DFT results

Compound; Space group; System; Method; Remark; Result
Li3O4Ta; P2/c; Zn(Li) (site 3 of 3), 1 in 12; DFT (LDA); doubtful: it includes the strain energy of another functional's geometry; substitution energy 4.1 eV
Ir4Zn5; I4/mmm; -; r2SCAN+SOC; doubtful: it includes the strain energy of another functional's geometry; heat of formation -0.1 eV per atom
CrPd6Zn; Pmmm; Au substituting for Pd (next to 2 Cr, 8 Pd and 2 Zn), 1 in 24; BEEF-vdW; doubtful: it includes the strain energy of another functional's geometry; substitution energy 0.1 eV
Ag2Ba2Se5Th; C2/m; Rb(Ba), 1 in 6; MACE-MPA-0+D3(BJ) (machine-learned potential); -; substitution energy 2.1 eV
Co4CuTi3; R-3m; Cu(Ti) (q = 0) (8-fold site), 32-atom cell; DFT-r2SCAN; -; "average outward displacement of the defect's nearest neighbors 0.051 Å; largest host-atom relaxation distance 0.090 Å"
Nb6CN2; P-31m; (10-10) surface, 18.4 Å film; DFT-HSE06; -; work function 3.5 eV
AlLaNi; P21/c; Cd(Al), 1 in 8; DFT-HSE06; doubtful: it includes the strain energy of another functional's geometry; substitution energy 0.9 eV
Mg2NF; I41/amd; (001) surface, 7.5 Å film; HSE12s; -; calculated minimum direct energy gap 3.223 eV
CsBeBr3; C2/m; -; DD-RSH-CAM; -; "calculated widest gap in the density of states around E_F 7.855 eV; calculated HOMO-LUMO energy gap ΔE_HL 7.855 eV"
CuNbSn; Pnma; (010)-oriented surface, 3.9 Å film; optB88-vdW; doubtful: it includes the strain energy of another functional's geometry; surface energy γ 1.4 J m⁻²
Rb2SbF5; Cmcm; Ge substituting for Sb, 1 in 4; DFT-HSE06; -; substitution energy 0.8 eV
AuNi8PdV2; P-4m2; -; DFT-PBEsol; -; average volume per atom 12 Å3/atom
FeSi2; P4/mmm; Sb substituting for Fe, 1 in 8; DFT-r2SCAN; doubtful; substitution energy 6.5 eV
α-cristobalite BeF2; P41212; Cl(F), 1 in 16; DFT-r2SCAN; -; substitution energy 2.9 eV
La5O12Pb2; C2/m; -; DFT-PBEsol; -; mean interatomic distance between lead and its 6 nearest neighbouring atoms 2.173 Å
δ-WN; P-6m2; Ni substituting for W, 1 in 18; rev-vdW-DF2; doubtful: it includes the strain energy of another functional's geometry; substitution energy -1.0 eV
RhW; -; thin film exposing the (110) face, about 8 Å thick ({100} on the underlying cubic axes), with Co for the outermost Rh; DFT-r2SCAN; -; "electronic density of states near the Fermi level (within about 0.2 eV) 0.782 states/eV per atom; spin polarization P close to the Fermi level -24.59 %; maximum spin magnetic moment on a single atom 1.605 Bohr magnetons"
AuCrTe2; R-3m; -; DFT-r2SCAN; -; average volume per atom 28 Å3/atom
RuCu8Al3; P3m1; neutral Cu vacancy (site 6 of 8), 36-atom cell; BEEF-vdW; -; electronic density of states near the Fermi level (within about 0.4 eV) 0.382 states/eV per atom
CaY3; P63/mmc; (10-10) surface, 12.6 Å film; DFT-r2SCAN; -; "avg. NN distance r_NN 3.548 Å; extent of the slab's atomic coordinates along the surface normal 10.94 Å; min. internuclear distance 3.483 Å"
Al2CuNb; P4/mmm; Va(Al) (q = 0), 32-atom cell, from the pure elements; DFT-PBEsol; -; formation enthalpy 2.7 eV
LuO4P4Y3Zn4; Pm; -; MACE-MPA-0+D3(BJ) (machine-learned potential); -; heat of formation -2.0 eV per atom
FeNb2; I4/mcm; -; DFT-HSE06; -; calculated electronic band gap 0.0 eV
CoNiSi; Pnma; Pd substituting for Si, 1 in 8; DFT-HSE06; -; "electronic density of states near the Fermi level (within about 0.4 eV) 0.283 states/eV per atom; spin polarization P close to the Fermi level -8.24 %; M_tot per cell 12.54 Bohr magnetons; maximum spin magnetic moment on a single atom 1.682 Bohr magnetons"